We ran DFT (r2SCAN) on FLaMnSi (R3̄m, rhombohedral) and found that its smallest cell that fits Fe(001) within 2% is 222 Å² and its strain at the best simple match to Fe(001) is 25.0 %.